Computed values

crystal  case  theory  remark  result
fluorinated (-111) facet of m-HfO2 carrying 18.3 F per nm²  one impact of a neutral 50 eV Ar atom, incident 75° off normal, on a line 0.66 Å from F 1.8 Å above the top and 1.29 Å from F 1.0 Å above the top, slab at 0 K, depth measured down from the highest host atom, negative above it  r2SCAN molecular dynamics  one trajectory, not a mean  E_kin of the slab at 0.8 fs 0.00 eV; E_kin of the slab at 5 fs 0.00 eV; E_kin of the slab at 9.2 fs 0.00 eV; E_kin of the slab at 13.4 fs 0.01 eV; E_kin of the slab at 17.6 fs 0.01 eV; E_kin of the slab at 21.8 fs 0.01 eV
clean amorphous Al2O3 surface  one impact of a neutral 35 eV Ar atom, normally incident, aimed 0.79 Å from O at depth 0.6 Å and 0.88 Å from Al at depth 1.2 Å, substrate temperature 0 K, depths relative to the highest substrate atom, negative above it  r2SCAN molecular dynamics  one trajectory, not a mean; a learned potential made the glass  E_kin of the slab at 232.9 fs 9.75 eV
(2×1)-O phase on Mo(110), with half a monolayer of O in threefold hollow sites  one impact of a neutral 25 eV Ar atom, incident along the normal, on a line that passes 0.97 Å from Mo 0.1 Å below the top and 1.70 Å from Mo at the top, slab at 0 K, depths below the host's highest atom, negative above it  r2SCAN molecular dynamics  one trajectory, not a mean  E_kin of the slab at 1.2 fs 0.00 eV; E_kin of the slab at 7.1 fs 0.00 eV; E_kin of the slab at 13 fs 0.00 eV; E_kin of the slab at 19 fs 0.01 eV; E_kin of the slab at 25.4 fs 0.30 eV; E_kin of the slab at 30.2 fs 2.86 eV
Cl/Si(100)-(2×1) (two Cl per dimer, one on each atom)  one impact of a neutral 25 eV Ne atom, θ = 0°, impact point 0.1 Å from the uppermost Si atom, impact parameter 0.75 Å to an Cl at +1.9 Å and 0.10 Å to an Si at 0 Å relative to the top, T_s = 0 K, depth positive below the highest host atom, negative above  r2SCAN molecular dynamics  one trajectory, not a mean  E_kin of the slab at 202.9 fs 7.58 eV; E_kin of the slab at 496.9 fs 5.82 eV
Si0.5Ge0.5(100)-p(2×2) (clean, buckled dimers)  one impact of a neutral 15 eV Ar atom, polar angle 0°, aim offset 0.1 Å from the middle of the largest open gap between the top atoms, incoming line 0.51 Å from Ge (2.9 Å below top) and 1.52 Å from Ge (4.3 Å below top), 0 K substrate, depths below the host's highest atom, negative above it  r2SCAN molecular dynamics  one trajectory, not a mean  E_kin of the slab at 227.3 fs 3.57 eV; E_kin of the slab at 311.3 fs 5.40 eV